First-principles data

When PdAuPb [No. 62] is calculated with DFT-r2SCAN, the volumetric mass density is 14.32 g/cc, the E_coh is 3.56 eV atom⁻¹ and the N(E_F) is 0.377 per eV per atom.